Ag₃Sb (No. 25), +1% biaxial strain in the (100) plane by PW91 (remark: doubtful) → mean Fermi velocity 8.427 10⁵ m/s
Hg (P6/mmm), +0.8% uniaxial strain along [0001] by PBE+D3 → mean Fermi velocity 10.10 10⁵ m/s
Co₂FeIn (No. 225), on the lattice of Co2FeAl by WC → mean Fermi velocity 5.331 10⁵ m/s, largest spin moment on one atom 2.701 μB
ThZn₂ (No. 191) by rev-vdW-DF2 (remark: doubtful) → mean Fermi velocity 3.264 10⁵ m/s
δ-NbN, at 2.5 GPa by PBE → mean Fermi velocity 8.683 10⁵ m/s
AgInS2 (P3m1), on the lattice of AgInSe2 by LDA (remark: doubtful) → mean Fermi velocity 2.311 10⁵ m/s
ordered Si₀.₅Sn₀.₅ (No. 164) by PBEsol → mean Fermi velocity 4.811 10⁵ m/s
SnBiBr (No. 156) by PBEsol+D3 → mean Fermi velocity 3.587 10⁵ m/s
NaZn₂ (No. 191), at 8 GPa by PW91 (remark: doubtful) → mean Fermi velocity 9.878 10⁵ m/s
B2 CoAl by PBE (remark: doubtful) → mean Fermi velocity 2.802 10⁵ m/s
AuCu3-type YIn₃ (No. 221) by PBEsol (remark: doubtful) → mean Fermi velocity 6.402 10⁵ m/s
Se (No. 221) by LAK (remark: doubtful) → mean Fermi velocity 16.83 10⁵ m/s
MnS (No. 194), at 5 GPa by PBE → mean Fermi velocity 2.693 10⁵ m/s, largest spin moment on one atom 3.522 μB [lab value: MnS (α, Fm-3m) at ambient pressure: ordered moment 5 μB (for Mn, low temperature, neutron diffraction)]
fcc Fe by PBE (remark: not the ground state) → mean Fermi velocity 3.761 10⁵ m/s, spin polarisation near the Fermi level 13.28 %, shear modulus (Hill average) 141.0 GPa, Young's modulus (Hill average) 346.1 GPa, elastic constant C44 184.3 GPa, largest spin moment on one atom 1.003 μB [lab value: Young's modulus 120 GPa (austenite (fcc), 1185 K, dynamic technique), C44 77 GPa (γ (fcc), single crystal, 1428 K, adiabatic, approximate), ordered moment 0.7 μB (fcc, for Fe, metastable fcc phase); Fe (Im-3m): shear modulus 81.6 GPa (293 K)]
PdCoOS (No. 160) by LAK → mean Fermi velocity 5.216 10⁵ m/s
IrRhCo₂ (No. 156) by revPBE → mean Fermi velocity 3.518 10⁵ m/s, spin polarisation near the Fermi level 2.57 %, largest spin moment on one atom 1.774 μB
SnSe (No. 131), on the lattice of PtSe by r2SCAN → mean Fermi velocity 6.471 10⁵ m/s, elastic constant C11 84.49 GPa, elastic constant C12 175.4 GPa, elastic constant C13 212.4 GPa, elastic constant C33 312.9 GPa, elastic constant C44 -72.60 GPa
WCoSi2 (P4/mmm) by PBE (remark: doubtful) → mean Fermi velocity 3.679 10⁵ m/s
TiGe (No. 194) by LDA (remark: doubtful) → mean Fermi velocity 3.263 10⁵ m/s
Mg₂TlCd (No. 216) by PBEsol (remark: doubtful) → mean Fermi velocity 11.69 10⁵ m/s
CoSe (No. 194), -3.6% uniaxial strain along [0001] by PBE (remark: doubtful) → mean Fermi velocity 3.408 10⁵ m/s
hcp Mg (P63/mmc), at 8 GPa by RPBE+D3 (remark: doubtful) → mean Fermi velocity 8.823 10⁵ m/s
ordered Ta₀.₅Nb₀.₅P (No. 156) by WC → mean Fermi velocity 2.228 10⁵ m/s
CuGaO₂ (No. 107), at 16 GPa by optB88-vdW → mean Fermi velocity 6.126 10⁵ m/s
AlSn (No. 187), -4.5% uniaxial strain along [0001] by PBE (remark: doubtful) → mean Fermi velocity 11.88 10⁵ m/s, energy relative to the unstrained cell 17.73 meV/atom
CdSe (No. 225) by LDA → mean Fermi velocity 4.565 10⁵ m/s, shear modulus (Hill average) 36.21 GPa, Young's modulus (Hill average) 95.51 GPa, energy relative to the P3221 structure 2.14 meV/atom [lab value: CdSe (P63mc): shear modulus 15.3 GPa, Young's modulus 42 GPa]
L12 PdAu₃ by PBE (remark: doubtful) → mean Fermi velocity 9.215 10⁵ m/s
simple cubic Ge (Pm-3m) by PBE+D3(BJ) (remark: doubtful) → mean Fermi velocity 14.20 10⁵ m/s
Mo₃Pd (No. 221) by SCAN (remark: doubtful) → mean Fermi velocity 6.008 10⁵ m/s
TiNiCuLi (No. 99) by AM05 → mean Fermi velocity 3.120 10⁵ m/s
Cu3Zn (Pm-3m) by PBEsol → mean Fermi velocity 10.29 10⁵ m/s
NbVP₂ (No. 44) by PBE → mean Fermi velocity 2.459 10⁵ m/s